1. free-standing (011) slab of monoclinic (P21/c) Hf0.5Zr0.5O2 with 8 cation layers, Hf and Zr in alternate planes, with 1 NH3 taken up on each face per 38 Å² cell: r2SCAN+rVV10 (remark: not checked against measurements) surface stress along the cell's 5.11 Å edge (positive if tensile) -2.56 N/m, surface stress perpendicular to the cell's 5.11 Å edge (positive if tensile) 1.72 N/m, magnitude of the shear surface stress along the cell's 5.11 Å edge 0.02 N/m